Calculated properties

clean α-Al2O3(0001) slab, N atom (in C8H24N4Ta; bonded to 2 C and Ta, and to Al of the surface; one of 2 alike) of reacted Ta(NMe2)5 (split into C8H24N4Ta (on Al and O) and C2H6N (on Al)), adsorbate coverage of 0.73 per nm² by r2SCAN on r2SCAN+rVV10 geometries (remark: other products may be lower) → Bader charge of N (ground state) -1.42 e, Bader charge of N (with the core hole, counting its charge) -1.28 e, adsorbate's gain of Bader electrons with the core hole (which overstates the charge transfer) 0.15
bare TiN(100), N atom (bonded to 2 H, and to Ti of the surface) of intact adsorbed NH2, coverage 0.86 per nm² by r2SCAN on r2SCAN+rVV10 geometries → Bader charge of N (ground state) -1.33 e
bare CoSi2(111), ending in a Si-Co-Si trilayer, N atom (bonded to O, and to 2 Si and Co of the surface) of intact adsorbed NO, coverage 0.91 per nm² by r2SCAN on r2SCAN+rVV10 geometries → Bader charge of N (ground state) -1.08 e, Bader charge of N (with the core hole, counting its charge) -0.97 e, adsorbate's gain of Bader electrons with the core hole (which overstates the charge transfer) 0.69
β-Si3N4(0001) with 6.0 NH2 and 6.0 NH per nm², N atom (in C6H19HfN4; bonded to 2 H and N; accepting an H bond from N) of the adsorbed product of the step N-Hf(NEtMe)3* + N2H4 → N-Hf(NEtMe)2(NHNH2)* + HNEtMe (earlier: Hf(NEtMe)4 binds at N-H and loses NEtMe as HNEtMe), coverage 0.67 per nm² by r2SCAN on r2SCAN+rVV10 geometries (remark: the product may have lower forms) → Bader charge of N (ground state) -0.81 e, Bader charge of N (with the core hole, counting its charge) -0.92 e, adsorbate's gain of Bader electrons with the core hole (which overstates the charge transfer) 0.16
SiO2(101) (α-cristobalite, single SiOH: 4.9 nm⁻²), N atom (in C6H18HfMgN3O; bonded to 2 C and Hf; one of 2 alike) of the adsorbed product of the step Mg-O-H* + Hf(NMe2)4 → Mg-O-Hf(NMe2)3* + HNMe2 (earlier: MgCp2 binds at O-H and loses Cp as CpH, then H2O replaces the grafted group's Cp with OH, releasing CpH), adsorbate coverage of 0.61 per nm² by r2SCAN on r2SCAN+rVV10 geometries (remark: the product may have lower forms) → Bader charge of N (ground state) -1.32 e, Bader charge of N (with the core hole, counting its charge) -1.20 e, adsorbate's gain of Bader electrons with the core hole (which overstates the charge transfer) 0.05, range of the initial-state N 1s shifts over the like atoms (highest less lowest) 0.08 eV
adsorbate-free Ru(0001), N atom (in C6H18N3Sn; bonded to 2 C and Sn) of reacted Sn(NMe2)4 (split into C6H18N3Sn (on Ru) and C2H6N (on Ru)), adsorbate coverage of 0.99 per nm² by r2SCAN on r2SCAN+rVV10 geometries (remark: other products may be lower; the hole is probably overscreened in this small cell; a charge-transfer final state, so the main line may lie higher) → Bader charge of N (with the core hole, counting its charge) -1.18 e, adsorbate's gain of Bader electrons with the core hole (which overstates the charge transfer) 0.75
wurtzite GaN (P63mc), interstitial Ir, charge +1 by DFT (r2SCAN) → Bader charge of N (mean over 2 atoms 3.0 Å from the defect's centre) -1.60 e, Bader charge of N (mean over 3 atoms 3.4 Å from the defect's centre) -1.60 e, Bader charge of Ga (one atom 3.4 Å from the defect's centre) 1.62 e, Bader charge of N (mean over 2 atoms 3.6 Å from the defect's centre) -1.58 e
OH-terminated m-HfO2(-111) (terminal OH: 2.3 nm⁻², bridging OH: 2.3 nm⁻²), N atom (bonded to 2 C and Zr; one of 2 alike) of intact adsorbed Zr(NMe2)4, adsorbate coverage of 0.76 per nm² by r2SCAN on r2SCAN+rVV10 geometries (remark: at best metastable, as a reacted form is lower) → Bader charge of N (ground state) -1.29 e, Bader charge of N (with the core hole, counting its charge) -1.21 e, adsorbate's gain of Bader electrons with the core hole (which overstates the charge transfer) 0.20, range of the initial-state N 1s shifts over the like atoms (highest less lowest) 0.13 eV
AlN, pair made of a vacancy on the Al sublattice and interstitial H, charge state -2 by DFT (r2SCAN) → Bader charge of N (one atom 1.5 Å from the defect's centre) -2.10 e, Bader charge of N (mean over 2 atoms 2.3 Å from the defect's centre) -2.33 e, Bader charge of N (one atom 2.4 Å from the defect's centre) -2.34 e, Bader charge of Al (mean over 3 atoms 2.7 Å from the defect's centre) 2.40 e, Bader charge of N (one atom 3.0 Å from the defect's centre) -2.40 e, Bader charge of Al (one atom 3.0 Å from the defect's centre) 2.40 e
hydroxyl-covered monoclinic ZrO2(-111) with a bridging OH density of 4.5 × 10¹⁴ cm⁻², N atom (in C6H4N3; bonded to N and C; accepting an H bond from O) of reacted benzotriazole (split into C6H4N3 (on Zr) and H (on O)), adsorbate coverage of 0.75 per nm² by r2SCAN on r2SCAN+rVV10 geometries (remark: other products may be lower) → Bader charge of N (ground state) -0.72 e, Bader charge of N (with the core hole, counting its charge) -0.80 e, adsorbate's gain of Bader electrons with the core hole (which overstates the charge transfer) 0.20
TiN(001)/a-SiO2/TiN(001) stack with 1.7 extra O atoms per nm², N atom (bonded to 1 Si at 1.71 Å and 5 Ti at 2.19 to 2.68 Å; 0.5 Å outside the electrode's outer plane) in a stack by DFT (r2SCAN) (remark: one small model of the interface) → Bader charge of N (ground state) -2.11 e
sinoite (Si2N2O), pair made of Al substituting for Si and interstitial H, charge state 0 by DFT (r2SCAN) → Bader charge of N (one atom 1.1 Å from the defect's centre) -2.04 e, Bader charge of O (one atom 1.9 Å from the defect's centre) -1.63 e, Bader charge of N (one atom 2.3 Å from the defect's centre) -2.31 e, Bader charge of Si (one atom 2.4 Å from the defect's centre) 3.12 e, Bader charge of Si (one atom 2.5 Å from the defect's centre) 3.12 e, Bader charge of N (one atom 2.7 Å from the defect's centre) -2.31 e
HfZrO4 (Pc, monoclinic), pair made of F substituting for O and N substituting for O, polar orthorhombic phase, Hf and Zr in alternate (001) planes, charge -2, on the O site with 2 Zr at 2.04 to 2.16 Å and 1 Hf at 2.13 Å and the O site with 2 Hf at 2.12 to 2.24 Å and 2 Zr at 2.15 to 2.26 Å, atom: N with 2 Zr at 2.12 to 2.13 Å, 2 Hf at 2.12 to 2.16 Å and 3 O at 2.59 to 2.69 Å, part of the defect by DFT (r2SCAN) → Bader charge of N (ground state) -1.70 e
gaseous butylamine (BuNH2), N atom (bonded to 2 H and C), isolated gas-phase molecule by r2SCAN on r2SCAN+rVV10 geometries → Bader charge of N (ground state) -1.18 e, Bader charge of N (with the core hole, counting its charge) -1.16 e
hydroxyl-covered hexagonal La2O3(0001) bearing 10.0 OH groups per square nanometer, N atom (in C6H16HfN2; bonded to 2 C and Hf; one of 2 alike) of the adsorbed product of the step O-H* + O-Hf(NEtMe)3* → (O)2Hf(NEtMe)2* + HNEtMe (earlier: Hf(NEtMe)4 binds at O-H and loses NEtMe as HNEtMe), adsorbate coverage of 0.83 per nm² by r2SCAN on r2SCAN+rVV10 geometries (remark: one of several forms of this termination; the surface is metastable, as it has a lower form; the product may have lower forms) → Bader charge of N (ground state) -1.29 e
bare NiAl(110) surface, N atom (bonded to 2 H and N, and to Al of the surface) of intact adsorbed N2H4, adsorbate coverage of 1.08 per nm² by r2SCAN on r2SCAN+rVV10 geometries → Bader charge of N (ground state) -1.02 e, Bader charge of N (with the core hole, counting its charge) -1.10 e, adsorbate's gain of Bader electrons with the core hole (which overstates the charge transfer) 0.39
InGaZnO4 (P2/m, monoclinic), pair made of N substituting for O and a vacancy on the O sublattice, Ga and Zn ordered in rows, charge -1, on the O site with 2 Ga at 1.88 to 2.15 Å and 2 Zn at 1.97 Å and the O site with 2 Ga at 1.90 Å and 2 Zn at 1.99 to 2.34 Å, atom: N with 2 Ga at 1.86 to 1.90 Å and 2 Zn at 1.95 to 2.03 Å, part of the defect by DFT (r2SCAN) → Bader charge of N (ground state) -1.55 e
added nitrogen atom in amorphous Ti42Si8N50, in one cell, at the highest saddle of the easiest endless path, with nearby atoms Ti 1.89, Ti 1.99, Si 2.21 Å away by DFT (r2SCAN) (remark: a learned potential made the glass) → Bader charge of N -1.52 e, rough partial volume of N 2.7 Å³, largest displacement of a host atom (one of N) 2.98 Å
W (Im-3m, cubic), N–vacancy complex, nitrogen with 5 W in its first coordination shell by DFT (r2SCAN) → Bader charge of N -1.46 e, Bader volume of N 10.0 Å³